Relaxed structures from a DFT study of Mn on B's site in Al7BN8 (Cm)

They can include metastable forms and reference structures, such as a clean host or a free molecule. Learned potentials proposed many of the starting structures, and made any amorphous part.

A periodic cell (Al42B5MnN48, charge -1, net moment 5 μB), relaxed in DD-RSH-CAM with forces of up to 0.13 eV/Å left:
96
Lattice="9.7657 0 0.0055 4.8829 -9.1373 0.0027 -0.0177 0 -10.5579" pbc="T T T"
Al 0.007 0 -10.551
Al 5.003 -6.082 -10.539
N 12.897 -6.088 -10.534
Al 9.886 -3.056 -10.536
N 8.015 -3.05 -10.538
N 3.117 0 -10.522
Al 5.003 0 -10.541
Al 7.375 -7.578 -9.698
N 10.405 -7.59 -9.681
Al 12.257 -7.584 -9.668
Al 2.492 -1.56 -9.701
Al 7.374 -1.554 -9.671
N 5.521 -1.547 -9.684
N 5.481 -7.625 -9.634
Al 2.482 -4.613 -9.639
N 10.363 -4.598 -9.622
N 5.48 -4.54 -9.625
Al 7.365 -4.523 -9.636
N 10.364 -1.512 -9.632
N 8.06 -7.361 -8.012
N 3.176 -1.777 -8.016
Al 4.863 -7.586 -7.862
Al 9.891 -7.562 -7.895
Al 5.007 -1.577 -7.898
Al 9.746 -1.552 -7.86
N 12.724 -7.473 -7.809
N 3.023 -4.773 -7.79
Al 4.937 -4.586 -7.847
Al 9.82 -4.552 -7.844
N 7.906 -4.366 -7.787
N 7.841 -1.665 -7.812
N 5.536 -6.098 -6.998
N 10.601 -6.066 -6.994
B 12.208 -6.093 -7.011
Al 7.383 -6.007 -7
Al 2.501 -3.131 -7.004
N 5.718 -3.073 -6.997
B 7.325 -3.046 -7.014
N 10.419 -3.039 -6.996
N 0.435 0 -7.02
Mn 2.546 0 -7.027
N 5.473 -0.001 -6.991
Al 7.37 -0.001 -6.968
N 12.759 -6.099 -5.391
N 7.876 -3.039 -5.394
Al 4.886 -6.101 -5.279
N 8.004 -6.094 -5.253
Al 9.888 -6.089 -5.252
N 3.121 -3.044 -5.256
Al 5.005 -3.049 -5.255
Al 9.769 -3.038 -5.276
Al 0.04 0 -5.238
Al 4.922 -0.001 -5.193
N 7.934 0 -5.209
N 3.096 0 -4.983
N 5.499 -4.598 -4.36
Al 7.38 -4.591 -4.374
Al 2.498 -4.547 -4.377
N 10.382 -4.54 -4.357
N 5.481 -7.595 -4.342
Al 7.377 -7.563 -4.281
N 10.402 -7.601 -4.326
Al 12.258 -7.628 -4.339
Al 2.495 -1.575 -4.283
N 5.52 -1.537 -4.329
Al 7.376 -1.51 -4.341
N 10.365 -1.543 -4.34
Al 4.959 -7.625 -2.564
Al 9.841 -7.587 -2.564
Al 4.962 -4.563 -2.585
Al 9.845 -4.576 -2.582
Al 4.959 -1.55 -2.567
Al 9.843 -1.513 -2.562
N 12.81 -7.745 -2.495
N 7.921 -7.438 -2.459
N 7.928 -4.678 -2.536
N 3.045 -4.46 -2.539
N 3.039 -1.7 -2.461
N 7.929 -1.393 -2.498
N 5.711 -6.084 -1.734
B 7.359 -6.075 -1.706
N 10.439 -6.077 -1.71
Al 12.275 -6.088 -1.696
B 2.475 -3.063 -1.708
N 5.555 -3.061 -1.713
N 10.594 -3.053 -1.731
Al 7.392 -3.049 -1.699
N 0.678 0 -1.714
Al 2.516 0 -1.699
N 5.709 0 -1.742
B 7.351 -0.001 -1.714
N 7.866 -6.045 -0.166
N 2.984 -3.093 -0.169
N 7.894 -0.001 -0.128
Al 9.766 -6.088 0
Al 4.883 -3.051 -0.003

A periodic cell (Al42B5MnN48, charge -2, net moment 4 μB), relaxed in DD-RSH-CAM with forces of up to 0.12 eV/Å left:
96
Lattice="9.7657 0 0.0055 4.8829 -9.1373 0.0027 -0.0177 0 -10.5579" pbc="T T T"
Al 9.761 -6.096 -10.55
Al 4.878 -3.042 -10.553
Al 4.996 -6.086 -10.532
N 12.892 -6.122 -10.519
Al 9.879 -3.052 -10.529
N 8.009 -3.015 -10.522
N 3.128 0 -10.524
Al 5.023 0 -10.549
Al 9.738 0 -10.534
Al 7.381 -7.58 -9.693
N 10.419 -7.596 -9.679
Al 2.499 -1.559 -9.696
N 5.536 -1.542 -9.682
Al 12.293 -7.678 -9.621
N 5.491 -7.622 -9.637
Al 2.486 -4.633 -9.633
N 10.364 -4.598 -9.622
N 5.482 -4.539 -9.625
Al 7.369 -4.504 -9.63
Al 7.41 -1.46 -9.624
N 10.374 -1.516 -9.634
N 8.069 -7.376 -8.007
N 3.188 -1.763 -8.01
Al 4.835 -7.595 -7.87
Al 9.908 -7.56 -7.894
Al 5.027 -1.579 -7.897
Al 9.717 -1.543 -7.867
N 3.02 -4.736 -7.783
Al 4.932 -4.593 -7.844
Al 9.815 -4.546 -7.842
N 7.904 -4.402 -7.78
N 12.715 -7.361 -7.737
N 7.831 -1.776 -7.74
Al 7.403 0 -7.061
N 5.534 -6.107 -6.997
B 12.213 -6.061 -7.001
Al 7.381 -6.028 -6.998
N 10.591 -6.044 -6.985
Al 2.498 -3.111 -7.001
N 5.708 -3.094 -6.987
B 7.329 -3.078 -7.001
N 10.417 -3.03 -6.995
N 0.436 0 -7.018
Mn 2.541 -0.001 -7.025
N 5.486 0 -7
N 12.758 -6.067 -5.367
N 7.875 -3.07 -5.371
Al 4.882 -6.1 -5.277
Al 9.881 -6.082 -5.252
Al 4.998 -3.056 -5.255
Al 9.765 -3.037 -5.275
N 7.997 -6.097 -5.243
N 3.115 -3.041 -5.247
Al 0.027 0 -5.244
Al 4.932 0 -5.21
N 7.923 0 -5.247
N 3.102 0 -4.983
Al 12.254 -7.622 -4.375
N 5.495 -4.601 -4.35
Al 7.376 -4.597 -4.354
Al 2.493 -4.541 -4.357
Al 7.371 -1.516 -4.378
N 5.481 -7.599 -4.345
Al 7.374 -7.567 -4.28
N 10.396 -7.598 -4.338
N 10.377 -4.537 -4.347
Al 2.491 -1.571 -4.283
N 5.513 -1.54 -4.341
N 10.364 -1.539 -4.342
Al 4.954 -7.627 -2.567
Al 9.839 -7.588 -2.574
Al 4.96 -4.562 -2.575
Al 9.843 -4.576 -2.573
Al 4.956 -1.55 -2.577
Al 9.838 -1.511 -2.565
N 7.926 -1.405 -2.551
N 12.808 -7.733 -2.548
N 7.919 -7.435 -2.458
N 7.926 -4.679 -2.517
N 3.044 -4.459 -2.521
N 3.035 -1.703 -2.461
N 5.694 0 -1.773
B 7.358 0 -1.77
N 5.708 -6.085 -1.728
B 7.361 -6.071 -1.697
N 10.438 -6.081 -1.71
Al 12.277 -6.109 -1.688
B 2.479 -3.067 -1.7
N 5.555 -3.056 -1.712
N 10.591 -3.052 -1.726
Al 7.394 -3.028 -1.691
N 0.677 0 -1.712
Al 2.514 0 -1.693
N 7.878 0 -0.288
N 7.873 -6.04 -0.16
N 2.99 -3.098 -0.163

A periodic cell (Al42B5MnN48, charge -3, net moment 5 μB), relaxed in DD-RSH-CAM:
96
Lattice="9.7657 0 0.0055 4.8829 -9.1373 0.0027 -0.0177 0 -10.5579" pbc="T T T"
Al 4.995 -6.09 -10.525
Al 9.773 -6.104 -10.544
N 12.895 -6.147 -10.508
Al 4.89 -3.033 -10.546
N 8.012 -2.99 -10.51
Al 9.878 -3.047 -10.522
N 3.142 -0.001 -10.525
Al 9.691 0 -10.502
Al 7.39 -7.583 -9.688
N 10.431 -7.6 -9.677
Al 2.508 -1.557 -9.691
N 5.547 -1.536 -9.68
Al 12.326 -7.768 -9.575
N 5.51 -7.616 -9.64
Al 2.489 -4.65 -9.628
N 10.365 -4.599 -9.621
N 5.483 -4.538 -9.623
Al 7.373 -4.487 -9.625
N 10.393 -1.521 -9.635
Al 7.443 -1.369 -9.578
N 8.08 -7.393 -7.999
N 3.199 -1.747 -8.002
Al 4.803 -7.615 -7.884
Al 9.928 -7.556 -7.892
Al 5.047 -1.581 -7.895
Al 9.685 -1.522 -7.88
N 3.017 -4.709 -7.778
Al 4.927 -4.601 -7.841
Al 9.811 -4.537 -7.839
N 7.902 -4.43 -7.774
N 12.702 -7.287 -7.689
N 7.816 -1.851 -7.692
Al 7.433 -0.001 -7.161
N 5.528 -6.121 -6.998
Al 7.375 -6.048 -6.999
N 10.58 -6.023 -6.975
B 12.215 -6.029 -6.985
Al 2.492 -3.091 -7.002
N 5.698 -3.115 -6.978
B 7.332 -3.111 -6.985
N 10.411 -3.016 -6.996
N 0.46 0.001 -7.009
Mn 2.549 -0.001 -7.028
N 5.493 0.001 -7.008
N 7.874 -3.095 -5.354
Al 4.878 -6.103 -5.278
Al 9.872 -6.074 -5.252
N 12.757 -6.043 -5.35
Al 4.989 -3.064 -5.254
Al 9.761 -3.034 -5.275
N 7.921 0 -5.285
N 7.988 -6.1 -5.237
N 3.106 -3.038 -5.24
Al 0.021 0 -5.249
Al 4.943 0 -5.225
N 3.109 -0.001 -4.987
N 10.394 -7.592 -4.351
Al 12.253 -7.62 -4.409
N 5.511 -1.545 -4.353
Al 7.371 -1.518 -4.412
N 5.483 -7.6 -4.344
Al 7.372 -7.572 -4.28
N 5.49 -4.605 -4.342
Al 7.372 -4.603 -4.339
Al 2.489 -4.535 -4.342
N 10.372 -4.533 -4.34
Al 2.489 -1.566 -4.283
N 10.366 -1.536 -4.341
N 12.804 -7.723 -2.591
Al 4.948 -7.631 -2.566
Al 9.834 -7.588 -2.586
Al 4.958 -4.562 -2.567
Al 9.84 -4.575 -2.565
Al 4.95 -1.549 -2.588
Al 9.832 -1.505 -2.564
N 7.923 -1.417 -2.594
N 7.915 -7.435 -2.457
N 7.923 -4.678 -2.502
N 3.041 -4.46 -2.506
N 3.03 -1.705 -2.461
N 5.675 0.001 -1.802
B 7.359 -0.001 -1.82
N 5.705 -6.084 -1.725
B 7.363 -6.069 -1.689
N 10.437 -6.086 -1.712
Al 12.277 -6.13 -1.678
B 2.48 -3.071 -1.692
N 5.553 -3.05 -1.714
N 10.588 -3.051 -1.722
Al 7.394 -3.009 -1.68
N 0.669 0.001 -1.699
Al 2.506 -0.001 -1.682
N 7.855 -0.001 -0.397
N 7.88 -6.037 -0.158
N 2.997 -3.102 -0.16
Al 5.063 0 0.001

A periodic cell (Al42B5MnN48, charge -4, net moment 4 μB), relaxed in DD-RSH-CAM with forces of up to 0.15 eV/Å left:
96
Lattice="9.7657 0 0.0055 4.8829 -9.1373 0.0027 -0.0177 0 -10.5579" pbc="T T T"
Al 5.007 -0.013 -10.551
Al 14.627 -9.135 -10.547
N 7.981 -3.079 -10.523
Al 9.858 -3.052 -10.536
Al 4.823 -3.032 -10.548
N 10.415 -7.599 -9.699
Al 12.268 -7.579 -9.737
Al 2.472 -4.585 -9.709
N 5.525 -1.55 -9.664
Al 7.34 -7.696 -9.608
N 5.431 -7.609 -9.647
Al 7.355 -4.567 -9.635
N 10.345 -4.603 -9.645
N 5.47 -4.537 -9.627
Al 7.374 -1.577 -9.64
N 10.301 -1.516 -9.629
Al 2.455 -1.421 -9.571
N 8.105 -7.289 -7.991
Al 4.853 -7.581 -7.867
Al 9.911 -7.555 -7.909
N 12.72 -7.485 -7.883
N 3.014 -4.77 -7.868
Al 4.92 -4.586 -7.851
Al 9.813 -4.559 -7.862
N 3.225 -1.834 -7.941
Al 5.025 -1.577 -7.874
N 7.9 -4.356 -7.778
N 7.838 -1.674 -7.778
Al 9.745 -1.546 -7.849
Mn 7.388 -9.131 -7.178
B 12.222 -6.092 -7.076
N 5.263 -9.131 -6.995
N 10.386 -9.128 -6.993
N 5.53 -6.091 -6.985
N 10.596 -6.056 -7.031
Al 7.379 -5.993 -6.975
Al 2.508 -3.178 -6.975
N 5.73 -3.079 -6.983
B 7.332 -3.043 -6.998
N 10.419 -3.049 -6.996
Al 12.282 -9.107 -6.948
N 12.732 -6.106 -5.61
N 7.891 -3.031 -5.377
Al 9.915 -6.09 -5.265
Al 9.79 -3.052 -5.262
Al 4.912 -9.132 -5.216
Al 9.808 -9.124 -5.205
N 12.806 -9.094 -5.168
Al 4.825 -6.1 -5.237
N 8.016 -6.08 -5.241
N 3.115 -3.108 -5.219
Al 4.992 -3.055 -5.247
N 3.093 -0.011 -5.037
N 5.498 -7.607 -4.351
N 5.515 -4.582 -4.361
N 10.396 -4.553 -4.351
Al 7.383 -7.577 -4.304
N 10.413 -7.597 -4.332
Al 12.315 -7.489 -4.257
Al 2.56 -4.693 -4.275
Al 7.386 -4.589 -4.348
Al 2.497 -1.588 -4.301
N 5.508 -1.534 -4.333
Al 7.37 -1.488 -4.327
N 10.361 -1.545 -4.336
Al 4.865 -7.572 -2.588
Al 9.863 -7.601 -2.568
Al 4.858 -4.612 -2.601
Al 9.87 -4.565 -2.573
Al 4.925 -1.567 -2.565
Al 9.823 -1.496 -2.554
N 7.93 -7.431 -2.482
N 7.942 -4.69 -2.519
N 3.014 -1.627 -2.473
N 7.914 -1.472 -2.49
N 12.755 -7.958 -2.394
N 2.977 -4.229 -2.411
Al 12.335 -6.082 -1.894
N 5.537 -9.104 -1.717
Al 7.381 -9.099 -1.716
N 5.733 -6.083 -1.725
B 7.357 -6.098 -1.699
N 10.451 -6.083 -1.724
N 5.518 -3.087 -1.71
Al 7.359 -3.094 -1.69
B 2.47 -2.979 -1.673
N 10.549 -3.009 -1.712
B 7.34 -0.07 -1.701
N 5.69 -0.048 -1.738
N 7.856 -6.09 -0.15
N 12.902 -6.068 -0.063
N 2.945 -2.987 -0.108
N 7.875 -0.055 -0.096
N 8.055 -9.129 -0.025
Al 5.003 -6.073 -0.001
Al 9.758 -6.109 -0.019

A periodic cell (Al42B5MnN48, charge +4), relaxed in DD-RSH-CAM with forces of up to 0.14 eV/Å left:
96
Lattice="9.7657 0 0.0055 4.8829 -9.1373 0.0027 -0.0177 0 -10.5579" pbc="T T T"
N 7.994 -9.135 -10.529
Al 4.994 -6.079 -10.501
N 12.901 -6.093 -10.516
Al 4.858 -3.057 -10.549
Al 9.872 -3.058 -10.524
N 8.007 -3.047 -10.535
Al 4.996 -0.004 -10.529
Al 9.733 -0.005 -10.542
Al 7.346 -7.604 -9.752
N 10.381 -7.588 -9.661
Al 12.251 -7.598 -9.664
N 5.49 -1.555 -9.66
Al 7.364 -1.564 -9.664
Al 2.453 -1.522 -9.742
N 5.481 -7.64 -9.635
Al 2.474 -4.609 -9.638
N 10.369 -4.595 -9.628
N 5.486 -4.539 -9.628
Al 7.366 -4.518 -9.643
N 10.358 -1.501 -9.632
Al 9.958 -7.577 -7.88
Al 4.881 -7.549 -7.888
N 8.007 -7.524 -7.925
Al 4.949 -4.583 -7.858
Al 9.829 -4.551 -7.857
N 3.123 -1.606 -7.921
Al 5.074 -1.562 -7.879
Al 9.76 -1.594 -7.886
N 12.753 -7.495 -7.803
N 3.032 -4.74 -7.799
N 7.915 -4.4 -7.798
N 7.864 -1.651 -7.802
Mn 7.445 -9.134 -7.02
N 5.534 -6.097 -6.994
N 10.602 -6.067 -7
B 12.207 -6.08 -7.012
Al 7.356 -5.978 -6.967
Al 2.473 -3.15 -6.969
N 5.713 -3.071 -6.997
B 7.327 -3.052 -6.996
N 10.417 -3.04 -6.989
N 0.666 0.001 -7.007
N 5.475 0.001 -6.989
Al 7.36 -0.008 -6.983
N 12.744 -6.092 -5.4
N 7.856 -3.042 -5.402
Al 4.863 -6.09 -5.291
N 8.013 -6.091 -5.263
Al 9.894 -6.083 -5.257
N 3.126 -3.041 -5.26
Al 5.008 -3.044 -5.255
Al 9.749 -3.039 -5.278
Al 0.062 -0.011 -5.194
N 3.035 -0.004 -5.175
Al 4.963 -0.011 -5.223
N 7.974 -0.008 -5.248
Al 12.239 -7.637 -4.421
N 5.495 -4.604 -4.37
Al 7.404 -4.584 -4.389
Al 2.475 -4.543 -4.431
N 10.371 -4.537 -4.354
N 5.478 -7.584 -4.349
N 10.378 -7.622 -4.34
Al 7.375 -7.512 -4.306
Al 2.46 -1.63 -4.281
N 5.496 -1.519 -4.335
Al 7.369 -1.508 -4.348
N 10.361 -1.548 -4.336
Al 5.16 -7.599 -2.563
Al 9.844 -7.607 -2.567
Al 5.232 -4.581 -2.586
Al 9.836 -4.569 -2.583
Al 4.95 -1.545 -2.569
Al 9.817 -1.515 -2.563
N 12.686 -7.806 -2.506
N 7.912 -7.462 -2.485
N 7.899 -4.701 -2.52
N 2.906 -4.385 -2.52
N 3.024 -1.663 -2.471
N 7.905 -1.395 -2.496
N 5.528 -9.135 -1.71
N 5.714 -6.095 -1.689
B 7.407 -6.072 -1.693
N 10.46 -6.085 -1.733
N 5.533 -3.054 -1.708
B 2.436 -2.985 -1.675
Al 7.394 -3.036 -1.682
N 10.586 -3.042 -1.724
B 7.325 -0.085 -1.681
Al 2.508 -0.003 -1.694
N 5.697 -0.009 -1.733
Al 12.288 -6.082 -1.636
N 7.891 -6.062 -0.158
N 2.975 -3.062 -0.145
N 7.858 -0.017 -0.137
Al 9.791 -6.081 0.005

A periodic cell (Al42B5MnN48, charge +4, net moment 2 μB), relaxed in HSE06 with forces of up to 0.11 eV/Å left:
96
Lattice="9.7657 0 0.0055 4.8829 -9.1373 0.0027 -0.0177 0 -10.5579" pbc="T T T"
Al 14.609 -9.136 -10.538
Al 4.994 -6.075 -10.511
Al 9.748 -6.081 -10.545
N 12.894 -6.099 -10.524
N 8.013 -3.049 -10.527
Al 9.876 -3.047 -10.516
N 3.116 -0.005 -10.534
Al 4.999 0 -10.528
Al 7.344 -7.626 -9.729
Al 12.243 -7.595 -9.662
N 5.484 -1.552 -9.651
Al 7.362 -1.562 -9.651
Al 2.466 -1.523 -9.728
N 5.48 -7.638 -9.636
N 10.365 -7.584 -9.649
Al 2.481 -4.612 -9.642
N 10.369 -4.593 -9.635
N 5.485 -4.54 -9.626
Al 7.36 -4.525 -9.639
N 10.368 -1.492 -9.63
N 7.961 -7.639 -7.861
Al 9.938 -7.592 -7.867
Al 4.887 -7.545 -7.889
Al 4.947 -4.578 -7.857
Al 9.83 -4.555 -7.86
Al 9.775 -1.593 -7.887
N 3.078 -1.504 -7.859
Al 5.054 -1.548 -7.87
N 12.762 -7.493 -7.804
N 3.031 -4.736 -7.799
N 7.916 -4.41 -7.797
N 7.882 -1.656 -7.797
N 5.538 -6.095 -6.995
N 10.596 -6.072 -7.004
B 12.212 -6.083 -7.009
Al 7.362 -6.002 -6.973
Al 2.477 -3.141 -6.964
N 5.714 -3.063 -7.004
B 7.331 -3.051 -7
N 10.42 -3.042 -6.991
N 0.731 0.001 -7.011
Mn 2.53 -0.002 -7.019
N 5.508 0 -6.989
Al 7.371 -0.008 -6.986
N 12.737 -6.097 -5.409
N 7.854 -3.044 -5.402
Al 4.862 -6.083 -5.29
N 8.017 -6.093 -5.264
Al 9.895 -6.082 -5.261
N 3.137 -3.044 -5.261
Al 5.018 -3.047 -5.258
Al 9.743 -3.032 -5.282
N 3.009 -0.003 -5.271
N 7.993 -0.012 -5.254
Al 0.078 -0.008 -5.198
Al 4.956 -0.005 -5.241
N 5.482 -7.582 -4.354
Al 12.245 -7.645 -4.418
Al 2.518 -4.551 -4.399
N 5.487 -4.601 -4.354
Al 7.363 -4.593 -4.417
N 10.375 -4.529 -4.369
Al 7.369 -1.507 -4.355
N 10.37 -7.621 -4.338
Al 7.375 -7.522 -4.32
Al 2.474 -1.63 -4.294
N 5.493 -1.508 -4.346
N 10.372 -1.547 -4.337
Al 5.158 -7.58 -2.565
Al 9.82 -7.605 -2.568
Al 4.93 -4.541 -2.589
Al 10.141 -4.521 -2.579
Al 4.973 -1.54 -2.574
Al 9.815 -1.495 -2.565
N 12.68 -7.813 -2.501
N 7.888 -7.482 -2.488
N 7.794 -4.762 -2.502
N 3 -4.451 -2.534
N 3.046 -1.671 -2.482
N 7.912 -1.394 -2.505
N 5.523 -9.121 -1.708
N 10.588 -9.132 -1.732
B 7.348 -6.111 -1.673
N 10.426 -6.09 -1.72
Al 12.29 -6.068 -1.66
N 5.703 -6.048 -1.713
N 5.559 -3.06 -1.723
B 2.479 -3.008 -1.687
Al 7.393 -3.007 -1.664
N 10.608 -2.988 -1.703
B 7.328 -0.066 -1.685
Al 2.507 -0.021 -1.695
N 7.865 -6.081 -0.144
N 2.993 -3.066 -0.148
N 7.853 -0.019 -0.132
Al 4.894 -3.058 0.003
